Calculated properties

r²SCAN+D3(BJ) predicts that cyclododecasulfur (sulphur) (-3% equibiaxial strain in (001)) (remark: doubtful: the result may have an error that comes from the set-up or the analysis) has an electron effective mass m* of 0.76 mₑ.
HSE predicts that Sr₂TeSe₂ (space group I4/mmm) (at a pressure of 4 GPa) has an electron effective mass m* of 0.32 mₑ.
r²SCAN+rVV10 predicts that C₄Br₄S₃ (space group P-1) has an electron effective mass m* of 1.39 mₑ.
LDA gives Pb2SnTi3O9 (space group Cmmm) (remark: doubtful) an electron effective mass m* of 0.61 mₑ.
LDA gives C₁₀H₁₄O₄Pt (space group P-1) (at a pressure of 3 GPa) an electron effective mass m* of 1.69 mₑ.
PBEsol+D3(BJ) gives LiCd₂GaS₄ (space group I-4) an electron effective mass m* of 0.21 mₑ.
GGA-PBEsol predicts that Mg3ZnPb2S4Se2 (space group P1) has an electron effective mass m* of 0.59 mₑ.
r²SCAN gives Pb₂Cd₆Se₇S (space group Cm) (keeping the Pb₂Sn₆Se₇S lattice) an electron effective mass m* of 0.27 mₑ.
WC predicts that Pb₂AlNbO₆ (space group Fm-3m) has an electron effective mass m* of 0.55 mₑ.
r²SCAN gives lithium hexafluorogermanate (space group R3) an electron effective mass m* of 0.91 mₑ.
GGA-PBEsol gives YNbNi₂Sn₂ (space group R3m) an electron effective mass m* of 0.51 mₑ.
r²SCAN+D3(BJ) gives C₆Br₆ (space group P2₁/c) (-1.5% equibiaxial strain in (100)) an electron effective mass m* of 0.63 mₑ.
MS2 gives PbZrSi₂O₇ (space group C2) an electron effective mass m* of 1.11 mₑ.
AM05 gives Sr₄Ga₆O₁₂S (space group I-43m) an electron effective mass m* of 0.42 mₑ.
r²SCAN gives BaMgSn₂O₆ (space group R3) an electron effective mass m* of 0.31 mₑ.
rVV10 predicts that C₄H₉Cl₂F₃O₃PSeSb (space group P2₁/c) (remark: doubtful) has an electron effective mass m* of 3.10 mₑ.
r²SCAN+rVV10 predicts that Ga7N2P2As3 (space group Cm) has an electron effective mass m* of 0.09 mₑ.
PBEsol+D3 predicts that nitrogen (space group P6₃/mmc) (+1% equibiaxial strain in (0001)) has an electron effective mass m* of 1.83 mₑ.
rev-vdW-DF2 gives Ge₂SeTe (space group Cm) an electron effective mass m* of 0.23 mₑ.
LDA gives Cd2Zn2S3Se (space group P3m1) an electron effective mass m* of 0.11 mₑ.
r²SCAN+rVV10 gives NiPS3 (space group C2/m) (+2% uniaxial strain along [100]) an electron effective mass m* of 1.78 mₑ.
BEEF-vdW predicts that C₆Al₂Cl₁₀N₂S₄ (space group P-1) (remark: doubtful) has an electron effective mass m* of 2.19 mₑ.
r²SCAN+rVV10 predicts that La4NiO8 (space group Cmmm) has an electron effective mass m* of 2.19 mₑ.
r²SCAN+D3(BJ) predicts that ZrSn₂S₃Se₃ (space group Cm) has an electron effective mass m* of 0.95 mₑ.